| Formula | Space group | Case | Theory | Result |
|---|---|---|---|---|
| CdPbAs₂ | P4̄m2, No. 115 | - | DFT-PBEsol | D(E) averaged from about 0.2 eV below to about 0.2 eV above E_F 0.158 states/eV per atom; mean Fermi velocity ⟨v_F⟩ 4.305 10⁵ m/s; polycrystalline shear modulus in the Voigt-Reuss-Hill approximation 17.54 GPa; VRH-averaged elastic modulus E 47.06 GPa; stiffness matrix element C11 75.61 GPa; stiffness matrix element C12 31.67 GPa |
| BaSrMg | Imma, No. 74 | using the BaCaMg cell parameters | LAK | D(E) averaged from about 0.2 eV below to about 0.2 eV above E_F 1.354 states/eV per atom |
| Ca₃Cd₂Al | P4/mmm, No. 123 | using the Ca₃Mg₂Al cell parameters | DFT-r2SCAN | D(E) averaged from about 0.2 eV below to about 0.2 eV above E_F 0.556 states/eV per atom; direction-averaged Drude plasma frequency 5.700 eV; basal-plane Drude plasma energy ħω_p 5.689 eV; unscreened plasma frequency along c 5.720 eV; ρ_0λ averaged over transport directions 12.79 10⁻¹⁶ Ω m²; ρλ perpendicular to the c-axis 12.65 10⁻¹⁶ Ω m² |
| MgPt₂Ni | Cmmm, No. 65 | strained +4.5% in shear between [010] and [100] | DFT-r2SCAN | D(E) averaged from about 0.2 eV below to about 0.2 eV above E_F 0.619 states/eV per atom; mean Fermi velocity ⟨v_F⟩ 4.619 10⁵ m/s; spin polarisation near the Fermi level -45.98 %; maximum atom-resolved spin moment 0.881 μ_B; strain energy per atom 9.745 meV/atom; σ_shear 4.863 GPa |
| VAl | P2₁/m, No. 11 | - | DFT-HSE06 | D(E) averaged from about 0.2 eV below to about 0.2 eV above E_F 0.374 states/eV per atom; mean Fermi velocity ⟨v_F⟩ 4.223 10⁵ m/s |
| NbN | Pm3̄m, No. 221 | - | DFT-PBEsol | D(E) averaged from about 0.2 eV below to about 0.2 eV above E_F 0.814 states/eV per atom |
| TiCuPtAl | F4̄3m, No. 216 | - | DFT-HSE06 | D(E) averaged from about 0.2 eV below to about 0.2 eV above E_F 0.172 states/eV per atom; mean Fermi velocity ⟨v_F⟩ 2.688 10⁵ m/s; polycrystalline shear modulus in the Voigt-Reuss-Hill approximation 55.19 GPa; VRH-averaged elastic modulus E 150.1 GPa; Poisson's ratio (Voigt–Reuss–Hill average) 0.359 |
| K3NaN4F2 | Cm | - | DFT-PBEsol | D(E) averaged from about 0.2 eV below to about 0.2 eV above E_F 0.440 states/eV per atom; polycrystalline shear modulus in the Voigt-Reuss-Hill approximation 14.98 GPa; VRH-averaged elastic modulus E 38.15 GPa; Poisson's ratio (Voigt–Reuss–Hill average) 0.273; polycrystalline longitudinal sound velocity 4.533 km s⁻¹; transverse sound velocity v_t of the polycrystalline aggregate 2.532 km s⁻¹ |
| B20 PtAl | P213 | -0.8% biaxial strain in the (111) plane | WC | D(E) averaged from about 0.2 eV below to about 0.2 eV above E_F 0.206 states/eV per atom |
| CaNi₂B₂ | C2/c, No. 15 | - | DFT-HSE06 | D(E) averaged from about 0.2 eV below to about 0.2 eV above E_F 0.145 states/eV per atom |
| YNi2GeAs | I4mm | - | DFT (LDA) | D(E) averaged from about 0.2 eV below to about 0.2 eV above E_F 0.438 states/eV per atom |
| AgIn₂ | Fm3̄m, No. 225 | using the CuIn₂ cell parameters | DFT-HSE06 | D(E) averaged from about 0.2 eV below to about 0.2 eV above E_F 0.274 states/eV per atom; mean Fermi velocity ⟨v_F⟩ 15.46 10⁵ m/s |
| BaNiSn₃ | I4mm, No. 107 | +2% (001) biaxial strain | SG4 | D(E) averaged from about 0.2 eV below to about 0.2 eV above E_F 0.400 states/eV per atom; strain energy per atom 7.266 meV/atom; average of the two in-plane principal stresses (tension taken as positive) 2.186 GPa |
| BaSrZn₄ | P6/mmm, No. 191 | using the BaSrAu₄ cell parameters | DFT-r2SCAN | D(E) averaged from about 0.2 eV below to about 0.2 eV above E_F 0.865 states/eV per atom; direction-averaged Drude plasma frequency 4.205 eV; basal-plane Drude plasma energy ħω_p 4.627 eV; unscreened plasma frequency along c 3.199 eV; ρ_0λ averaged over transport directions 14.57 10⁻¹⁶ Ω m²; ρλ perpendicular to the c-axis 12.65 10⁻¹⁶ Ω m² |
| Nb₃CoMo₄ | P4/mmm, No. 123 | - | DFT-r2SCAN | D(E) averaged from about 0.2 eV below to about 0.2 eV above E_F 0.588 states/eV per atom; spin polarisation near the Fermi level 13.14 %; maximum atom-resolved spin moment 1.831 μ_B |
| epsilon-Fe | - | strained +1.5% in shear between [0001] and [11̄00] | revTPSS | D(E) averaged from about 0.2 eV below to about 0.2 eV above E_F 1.195 states/eV per atom; mean Fermi velocity ⟨v_F⟩ 3.734 10⁵ m/s; strain energy per atom 1.314 meV/atom; σ_shear 2.860 GPa |